a-In–Ga–Zn–O with cation ratio In:Ga:Zn = 4:2:3, In atom (bonded to 5 O; 2.97 Å from the defect) at an O vacancy (charge 0; the missing O was bonded to 1 In and 2 Ga; nearest metals Ga at 1.5 Å, In at 1.7 Å, Ga at 2.9 Å, In at 3.0 Å and Zn at 3.2 Å) | LAK on r2SCAN geometries (remark: such values missed their lab check, which had only other elements; a learned potential made the glass) | ¹¹⁵In quadrupolar coupling constant C_Q: -107 MHz
the gas-phase reaction BH3(SMe2) → BH3 + Me2S | CCSD(T)//PBE0-D3(BJ) | reaction enthalpy for bond cleavage at 298 K: 103.0 kJ mol⁻¹
the gas-phase dissociative electron attachment e⁻ + CH2NHMe → CH3NHCH + H⁻, parent molecule: methylaminomethyl radical | PBE0-D3(BJ)//ωB97X-D3(BJ) (remark: not checked against measurements) | thermochemical reaction threshold ΔE(0 K): 2.55 eV
Nb on the Ti site at the 180° ferroelectric domain wall on the (100) plane in tetragonal PbTiO3, with a and b clamped to SrTiO3, charge +1, defect at (0.5, 0.5, 0.5) of the non-polar parent's cell, one defect per 65 Å² of wall | PBEsol on r2SCAN+rVV10 geometries (remark: not checked against measurements; uncorrected for its images' field, which can attract the wall) | defect binding energy at the domain wall, where positive values favor binding: 0.027 eV | absolute energy difference between the two domains: 0.000 eV